{"compound": "CaPdP2O7", "space_group": "Imma", "system": "electrons in the conduction band", "method": "r2SCAN + SOC", "remark": "The undoped crystal's own electrons and holes change the coefficient by 10 μV/K or more up to 10¹⁹ per cm³ at 600 K and up to 10²⁰ at 900 K, and the second set's often at heavier doping and lower temperature too. Those values, of which some even have their sign reversed, hang on the gap, and on giving electrons and holes the same relaxation time. r2SCAN usually makes a gap too narrow. HSE06 gives these bands a gap of 2.38 eV", "peak thermoelectric power factor per relaxation time at 300 K [×10¹⁰ W/(m K² s)]": 6.5, "peak thermoelectric power factor per relaxation time at 600 K [×10¹⁰ W/(m K² s)]": 7.6, "peak thermoelectric power factor per relaxation time at 900 K [×10¹⁰ W/(m K² s)]": 6.8}
{"compound": "BaPd2S4", "space_group": "P21/m", "system": "positive charge carriers (holes)", "method": "r2SCAN + SOC", "remark": "The undoped crystal's own electrons and holes change the coefficient by 10 μV/K or more up to 10¹⁸ per cm³ at 900 K, and the second set's often at heavier doping and lower temperature too. Those values hang on the gap, and on giving electrons and holes the same relaxation time. r2SCAN usually makes a gap too narrow. HSE06 gives these bands a gap of 1.78 eV", "peak thermoelectric power factor per relaxation time at 300 K [×10¹⁰ W/(m K² s)]": 14, "peak thermoelectric power factor per relaxation time at 600 K [×10¹⁰ W/(m K² s)]": 24, "peak thermoelectric power factor per relaxation time at 900 K [×10¹⁰ W/(m K² s)]": 30}
{"compound": "triclinic Ag2Mo2O7", "system": "positive charge carriers (holes)", "method": "HSE06 + SOC", "peak thermoelectric power factor per relaxation time at 300 K [×10¹⁰ W/(m K² s)]": 8.1, "peak thermoelectric power factor per relaxation time at 600 K [×10¹⁰ W/(m K² s)]": 14, "peak thermoelectric power factor per relaxation time at 900 K [×10¹⁰ W/(m K² s)]": 17}
{"compound": "α-UOF4", "system": "electrons in the conduction band", "method": "HSE06 + SOC", "remark": "The electrons are so heavy that they may hop rather than move in bands, which the calculation assumes", "peak thermoelectric power factor per relaxation time at 300 K [×10¹⁰ W/(m K² s)]": 2.0, "peak thermoelectric power factor per relaxation time at 600 K [×10¹⁰ W/(m K² s)]": 2.0, "peak thermoelectric power factor per relaxation time at 900 K [×10¹⁰ W/(m K² s)]": 1.9}
{"compound": "ordered BaSe0.8S0.2", "space_group": "Immm", "system": "positive charge carriers (holes)", "method": "r2SCAN + SOC", "peak thermoelectric power factor per relaxation time at 300 K for a thermopower magnitude of 100 μV/K or more [×10¹⁰ W/(m K² s)]": 11}
{"compound": "AgAlSiS4", "space_group": "I-4", "system": "electrons", "method": "r2SCAN + SOC", "peak thermoelectric power factor per relaxation time at 300 K for a thermopower magnitude of 100 μV/K or more [×10¹⁰ W/(m K² s)]": 14}
{"compound": "TbPdAs", "space_group": "Pnma", "system": "electrons in the conduction band", "method": "r2SCAN + SOC", "remark": "The undoped crystal's own electrons and holes change the coefficient by 10 μV/K or more up to 10¹⁹ per cm³ at 300 K, up to 10²⁰ at 600 K and up to 10²⁰ at 900 K, and the second set's often at heavier doping and lower temperature too. Those values hang on the overlap, and on giving electrons and holes the same relaxation time. r2SCAN can close a real gap. In the DFT code and without spin-orbit coupling, HSE06 gives these bands no gap", "peak thermoelectric power factor per relaxation time at 300 K [×10¹⁰ W/(m K² s)]": 15, "peak thermoelectric power factor per relaxation time at 600 K [×10¹⁰ W/(m K² s)]": 41, "peak thermoelectric power factor per relaxation time at 900 K [×10¹⁰ W/(m K² s)]": 60}
{"compound": "Cs4Sb2O5", "space_group": "Cm", "system": "electrons", "method": "HSE06 + SOC", "peak thermoelectric power factor per relaxation time at 300 K [×10¹⁰ W/(m K² s)]": 14, "peak thermoelectric power factor per relaxation time at 600 K [×10¹⁰ W/(m K² s)]": 31, "peak thermoelectric power factor per relaxation time at 900 K [×10¹⁰ W/(m K² s)]": 40}